Calculated properties

polar orthorhombic (Pca21) HfO2 with Si on 3.12% of the cation sites and Ti on 3.12% of the cation sites, unstressed, one Hf30SiTiO64 SQS, +P to −P along the lowest unconstrained path located, 32 f.u. switched by PBEsol (remark: not checked against measurements) → energy barrier for polarization reversal 35.0 meV per formula unit
Si–C bond cleavage in the low-k organosilicate cluster model Si(OH)F2–CH3 by F⁻ with NH4⁺ in aqueous solution, 3 extra explicit H2O, [preassociated etchant] = 1 M, associative mechanism by ωB97M-V/SMD//B3LYP-D4 (remark: this method missed its lab check) → third-intermediate (adduct) electronic energy relative to the reactants at infinite separation -16.8 kJ/mol, electronic energy of the fourth transition state relative to the separated reactants (Si-C breaks and H transfer) 91.2 kJ/mol, ΔE_elec of the product complex vs. separated reactants -153.1 kJ/mol
sinoite (Si2N2O), substitutional Sc impurity at the Si site, charge 0, spin 1/2, about C1 symmetry, nucleus: N with 2 Si at 1.66 to 1.68 Å and 1 Sc at 1.99 Å, 3.04 Å from the atom with the most spin by DD-PBE0 on HSE06 geometries → isotropic hyperfine parameter A_iso of ¹⁴N 4.16 MHz, ¹⁴N dipolar HFCC A_dip (A∥ = A_iso + 2A_dip) 1.59 MHz, ¹⁴N quadrupole coupling constant e²qQ/h 1.39 MHz, N↑ − N↓ in the atom's Voronoi cell 0.029 electrons
isolated slab with 6 metal-atom layers built from bulk ferroelectric Pca21 ZrO2 in the (001) orientation, tin substituted for zirconium in the surface cation layer on the positive polar side, 1 per 53 Å² (1×2) cell, each cell with 2 OH⁻ added on the positive side and 2 H⁺ on the negative, polar axis along c by r2SCAN on r2SCAN+rVV10 geometries (remark: not checked against measurements; sensitive to the arrangement of H) → Δ[E_vac(+P face) − E_vac(−P face)] on doping 0.01 eV
Nb4N3 (I4/mmm, #139), B at an interstitial site, energetically favored site, boron surrounded by 6 Nb, supplied by B2H6 decomposition giving off H2 by RPBE on rescaled r2SCAN geometries (remark: not checked against measurements) → solution energy E_sol excluding zero-point energy -0.68 eV, solution energy including r2SCAN zero-point energy -0.99 eV
α-cristobalite SiO2(101) with a single-silanol density of 4.9 nm⁻², band of the Si-O stretch of OH bonded to Si (mixed with the bend of OH bonded to Si; motion of the slab's own bonds; 9 modes per cell) at the reacting site before the step O-SiMe3* + AlCl3 → O-AlCl2* + SiMe3Cl (earlier: SiMe3(NMe2) binds at O-H and loses NMe2 as HNMe2), lateral cell size 1.6 nm² by rev-vdW-DF2 (remark: not checked against measurements) → IR band intensity per simulation cell (electric field along the surface normal) 580 km/mol
amorphous gallium zinc oxide with an atomic Ga:Zn ratio of 1:1, O atom (neighbours Ga at 1.83 Å (which has 4 O), Zn at 1.89 Å (4 O), Zn at 1.90 Å (4 O)), pristine structure from quench run 3 by r2SCAN ΔSCF (remark: not checked against measurements; a learned potential made the glass) → O 1s core-level shift (CLS) from the mean O binding energy in the pristine film -0.24 eV
EtCp adsorbed on Rh(100) by optB88-vdW//rev-vdW-DF2 (remark: the same calculation in rev-vdW-DF2 missed its lab check) → ΔEf [CH4(g)/H2(g) reference] 4.24 eV
amorphous gallium zinc oxide with an atomic Ga:Zn ratio of 2:1, Ga atom (bonded to 4 O; 3.05 Å from the defect) at an O vacancy holding two H (charge 0; as two H on metals; the missing O was bonded to 2 Ga and 1 Zn; nearest metals Ga at 1.7 Å, Zn at 1.8 Å, Ga at 2.1 Å, Ga at 3.0 Å and Ga at 3.3 Å) by r2SCAN (remark: not checked against measurements; a learned potential made the glass; with the core hole its sign may differ) → initial-state Ga 1s core-level binding energy shift relative to the Ga average in the defect-free film 0.08 eV, initial-state Ga 1s core-level shift (CLS) from the same atom's binding energy in the pristine structure -0.07 eV
amorphous InGaZnO_x (In/Ga/Zn molar ratio 1/4/1), O atom (bonded to 2 In and 1 Ga; 2.80 Å from the defect) at interstitial H (charge +1; as a hydroxyl; nearest metals Ga at 2.4 Å, Ga at 2.4 Å, Ga at 2.7 Å, In at 3.1 Å and Ga at 3.1 Å) by LAK on r2SCAN geometries (remark: such values missed their lab check; a learned potential made the glass) → ¹⁷O quadrupolar coupling constant C_Q 4.73 MHz
wurtzite AlN (P63mc), Ga on Al's site next to a vacancy of N, charge -2, spin 1/2, about Cs symmetry, nucleus: N with 4 Al at 1.86 to 1.94 Å, 3.55 Å from the atom with the most spin, mean of 2 alike by PBEsol on HSE06 geometries → isotropic hyperfine parameter A_iso of ¹⁴N 25.3 MHz, ¹⁴N dipolar HFCC A_dip (A∥ = A_iso + 2A_dip) 2.18 MHz, ¹⁴N quadrupole coupling constant e²qQ/h -0.22 MHz, N↑ − N↓ in the atom's Voronoi cell 0.054 electrons
amorphous indium gallium oxide with an atomic In:Ga ratio of 2:1, O atom (bonded to 2 In and 1 Ga; 2.47 Å from the defect) at an O vacancy with one H 4.4 Å away (charge +1; as H on metal; the missing O was bonded to 1 In and 2 Ga; the metals nearest to the vacant site are Ga at 2.1 Å, Ga at 2.5 Å, In at 2.7 Å, In at 3.1 Å and Ga at 3.2 Å) by HSE06 on r2SCAN geometries (remark: such values missed their lab check; a learned potential made the glass) → ¹⁷O quadrupolar coupling constant C_Q 4.91 MHz